Computed values

Formula, Space group, Theory, net magnetic moment μ [μB/atom]
TiSn2, Fddd, r2SCAN, 0.00